DFT results

With r²SCAN, we obtain for Nb2Zn (P42/mnm) an absorption of a small sphere in water (400 to 700 nm) of 13 μm²/μm³ and an absorption of a small sphere in water (700 to 1350 nm) of 3.3 μm²/μm³.

Calculations on V$_4$AuSnC$_2$ (P-6m2) with r²SCAN yield a nearest neighbours (V–C) of 2.02 Å, a nearest neighbours (V–Au) of 2.80 Å and a nearest neighbours (V–Sn) of 2.86 Å.

With r2SCAN+rVV10 shifted to the HSE06 gap, we obtain for RbHg2I (Cmcm) a refractive index at long wavelengths of 2.62, an electronic permittivity of 6.84, a refractive index at 589 nm of 3.79, a birefringence at long wavelengths of 0.242, a birefringence at 589 nm of 1.441 and an onset of direct absorption at 1 per μm of 2.05 eV.

With r2SCAN+U+rVV10, we obtain for Cs$_3$KCr$_2$Br$_9$ (P-3m1) a formation energy of -1.55 eV per atom.

With r²SCAN, we obtain for NbGe$_2$ (niobium digermanide) (Fddd) a states at the Fermi level of 0.34 per eV per atom.

With r²SCAN, we obtain for NaSrTlSn (F-43m) a mean Bader basin volume (Na) of 10.3 Å³, a mean Bader basin volume (Sr) of 21.0 Å³, a mean Bader basin volume (Tl) of 39.6 Å³ and a mean Bader basin volume (Sn) of 50.2 Å³.

With r2SCAN+rVV10, we obtain for La$_6$SiSe$_3$S$_2$ (C2/m) a formation energy of -2.12 eV per atom.

Calculations on Hf2V3Ni (R-3m) with r²SCAN yield a volume of 15.5 Å³ per atom.

With r²SCAN, we obtain for Co$_2$FeGa (P4/mmm) a mean interband ε2 from 800 to 2500 nm of 27.

With r²SCAN, we obtain for SrLaNi2Sn4 (Amm2) a quadrupole coupling size (La) of 23.4 MHz and a highest NQR line (La) of 4.75 MHz.

Calculations on K$_2$Li$_2$SrF$_7$ (C2/m) with r²SCAN yield a distance to the valence top of the other spin of 0.10 eV.

With r2SCAN+U, we obtain for CsIn$_2$CrF$_6$ (Pnnm) a formation energy of -2.58 eV per atom.

With r2SCAN+rVV10, we obtain for BaSr2PbS4 (Imma) an energy above hull of 24 meV/atom, a cohesive energy of 4.70 eV/atom, a density of 4.74 g/cm³ and a formation energy with spin-orbit coupling of -1.975 eV/atom.

Calculations on Zr3Co2IrGa3 (P-62m) with r²SCAN yield a states at the Fermi level per eV per atom of its element (Zr 4d) of 0.62, a states at the Fermi level per eV per atom of its element (Co 3d) of 0.59, a states at the Fermi level per eV per atom of its element (Ir 5d) of 0.67, a states at the Fermi level per eV per atom of its element (Ga 4s) of 0.019 and a states at the Fermi level per eV per atom of its element (Ga 4p) of 0.44.

Calculations on Sc$_2$CuAl$_3$ (R-3m) with r²SCAN yield a volume of 17.0 Å³ per atom.

With r²SCAN, we obtain for Hf$_2$CoB$_2$ (P4/mbm) a resistivity times mean free path along worst axis of 22.7 ×10⁻¹⁶ Ω m² and a spin polarisation of current of 51 %.